Simulation summary

Q: What does PBE0-D3(BJ) give for the gas-phase reaction Ge(acac)2 → Ge(acac) + acac (acac: acetylacetonato)?
A: The shortest Ge-O distance to the leaving ligand in the reactant is 1.951 Å, the longest Ge-O distance to the leaving ligand in the reactant is 2.171 Å, the total Wiberg-Mayer bond order to the leaving ligand is 0.91, the Bader charge on the leaving ligand in the reactant is -0.70 e and the electronic dissociation energy to unrelaxed fragments is 414 kJ/mol.

Task: estimate the PBE0-D3(BJ) result for the gas-phase reaction GeMe3(O2CH) → GeMe3 + O2CH.
Answer: shortest Ge-O distance to the leaving ligand in the reactant 1.858 Å, longest Ge-O distance to the leaving ligand in the reactant 2.957 Å, total Wiberg-Mayer bond order to the leaving ligand 0.66, relaxed force constant of the bond that breaks 250 N/m, Bader charge on the leaving ligand in the reactant -0.72 e and electronic dissociation energy to unrelaxed fragments 457 kJ/mol

Q: What does PBE0-D3(BJ) give for the gas-phase reaction GeCl3(hfac) → GeCl3 + hfac (hfac: hexafluoroacetylacetonato)?
A: The shortest Ge-O distance to the leaving ligand in the reactant is 1.794 Å, the longest Ge-O distance to the leaving ligand in the reactant is 2.699 Å, the total Wiberg-Mayer bond order to the leaving ligand is 0.72, the relaxed force constant of the bond that breaks is 211 N/m, the Bader charge on the leaving ligand in the reactant is -0.68 e and the electronic dissociation energy to unrelaxed fragments is 334 kJ/mol.